DFT results

Formula & System & Functional & Remark & Result \\
\hline
methylated a-SiO₂ representing SiOCH, with surface densities of 2.8 nm⁻² for Si-CH₃ and 1.4 nm⁻² for OH & reaction CF3COOH → C2HO2F3(CH3)* (in which the surface's Si-C bond parts, with what it took from the surface in brackets), 1.45 nm² cell, gas at 10 Pa & transition-state theory on r²SCAN+rVV10 & this method missed its lab check on sticking probabilities; one patch of a glass that a learned potential made; the slab may have a lower form; with estimated vibrations & log10 of the prefactor of the reaction from the adsorbed state in s⁻¹ (250 °C) 12.2; log10 of the rate constant of the reaction from the adsorbed state in s⁻¹ (250 °C) -13.7 \\
bare (100) face of TiN & reaction [C5H7O2]* + RuO4 → [C5H7O2]O2RuO2* at a full inhibitor layer of acetylacetone (enol) (bound by Hacac → C5H7O2* + ½ H2; 3.4 per nm²), 1.78 nm² cell, gas at 10 Pa & transition-state theory on r²SCAN+rVV10 & not checked against measurements; each molecule is taken to wait as the bound ion; its electronic state is in doubt; the adsorbed precursor is ionized, so this holds only at about one per cell; with estimated vibrations & log10 of the prefactor of the reaction from the adsorbed state in s⁻¹ (250 °C) 11.7; log10 of the rate constant of the reaction from the adsorbed state in s⁻¹ (250 °C) 1.6 \\
Cu(111) (clean surface) & reaction HfCp(NMe2)3 → Hf(C5H5)(NMe2)2* + NMe2* (HfCp(NMe2)3 = (cyclopentadienyl)tris(dimethylamido)hafnium) at a full inhibitor layer of benzenethiol (bound by PhSH → C6H5S* + ½ H2; 5.4 per nm²), less one molecule per cell,, 1.48 nm² cell, gas at 10 Pa & transition-state theory on r²SCAN+rVV10 & not checked against measurements; a surface atom is drawn up, over an unknown barrier; from a constrained structure, not a true saddle; the inhibitors move aside, over an unknown barrier; with estimated vibrations & log10 of the prefactor of the reaction from the adsorbed state in s⁻¹ (250 °C) 9.8; log10 of the rate constant of the reaction from the adsorbed state in s⁻¹ (250 °C) -27.8 \\
OH-terminated amorphous Al₂O₃ (7.2 OH nm⁻²) & reaction O-H* + MoCl5 → O-MoCl4* + HCl at a full inhibitor layer of hexanethiol (bound by HexSH + OH* → C6H13S* + H2O; 4.5 per nm²), 1.11 nm² cell, gas at 10 Pa & transition-state theory on r²SCAN+rVV10 & not checked against measurements; from a constrained structure, not a true saddle; one patch of a glass that a learned potential made; the slab has a lower form; with estimated vibrations & log10 of the prefactor of the reaction from the adsorbed state in s⁻¹ (400 °C) 10.3; log10 of the rate constant of the reaction from the adsorbed state in s⁻¹ (400 °C) -5.3 \\
Ru(0001) (clean surface) & reaction HfCp(NMe2)3 → Hf(C5H5)(NMe2)2* + NMe2* (HfCp(NMe2)3 = (cyclopentadienyl)tris(dimethylamido)hafnium) at a full inhibitor layer of 1,3-dimethylimidazol-2-ylidene (bound by IMe → C5H7N2* + ½ H2; 3.8 per nm²), 1.57 nm² cell, gas at 10 Pa & transition-state theory on r²SCAN+rVV10 & not checked against measurements; a surface atom is drawn up, over an unknown barrier; from a constrained structure, not a true saddle; with estimated vibrations & log10 of the prefactor of the reaction from the adsorbed state in s⁻¹ (250 °C) 8.4; log10 of the rate constant of the reaction from the adsorbed state in s⁻¹ (250 °C) -46.2 \\
OH-terminated amorphous HfO₂ (6.7 OH nm⁻²) & reaction BuPO3H2 → O2P(OH)Bu* + H* (by O-H scission; BuPO3H2 = butylphosphonic acid), 1.19 nm² cell, gas at 10 Pa & transition-state theory on r²SCAN+rVV10 & this method missed its lab check on sticking probabilities; a lower path may exist; one patch of a glass that a learned potential made; with estimated vibrations & log10 of the prefactor of the reaction from the adsorbed state in s⁻¹ (250 °C) 12.7; log10 of the rate constant of the reaction from the adsorbed state in s⁻¹ (250 °C) 12.9 \\
W(110) (clean surface) & reaction [CH2O]* + HfCp(NMe2)3 → NMe2* + [CH2O]Hf(C5H5)(NMe2)2* (HfCp(NMe2)3 = (cyclopentadienyl)tris(dimethylamido)hafnium) at a full inhibitor layer of trimethoxy(propyl)silane (bound by Si(nPr)(OMe)3 → SiC5H13O2* + CH2O* + ½ H2; 2.0 per nm²), 1.48 nm² cell, gas at 10 Pa & transition-state theory on r²SCAN+rVV10 & not checked against measurements; from a constrained structure, not a true saddle; with estimated vibrations & log10 of the prefactor of the reaction from the adsorbed state in s⁻¹ (250 °C) 8.2; log10 of the rate constant of the reaction from the adsorbed state in s⁻¹ (250 °C) -19.5 \\
bare Mo(110) & reaction Mo(PhEt)2 → Mo(PhEt)* + PhEt* (Mo(PhEt)2 = bis(ethylbenzene)molybdenum) at a full inhibitor layer of pyridine (bound by pyridine → C5H4N* + ½ H2; 4.6 per nm²), less one molecule per cell,, 1.54 nm² cell, gas at 10 Pa & transition-state theory on r²SCAN+rVV10 & not checked against measurements; from a constrained structure, not a true saddle; with estimated vibrations & log10 of the prefactor of the reaction from the adsorbed state in s⁻¹ (250 °C) 13.7; log10 of the rate constant of the reaction from the adsorbed state in s⁻¹ (250 °C) -33.9 \\
amorphous Si₃N₄ surface with 4.3 NH₂ nm⁻² and 4.3 NH nm⁻² & reaction N-H* + MoO2Cl2 → N-MoO2Cl* + HCl at a full inhibitor layer of 1,2-ethanedithiol (bound by ethanedithiol + NH2* → C2H5S2* + NH3; 3.4 per nm²), 1.16 nm² cell, gas at 10 Pa & transition-state theory on r²SCAN+rVV10 & not checked against measurements; its edge-sharing tetrahedra may be unusually reactive; one patch of a glass that a learned potential made; the reference layer relaxed to a lower form; the slab has a lower form; with estimated vibrations & log10 of the prefactor of the reaction from the adsorbed state in s⁻¹ (400 °C) 13.2; log10 of the rate constant of the reaction from the adsorbed state in s⁻¹ (400 °C) 2.9 \\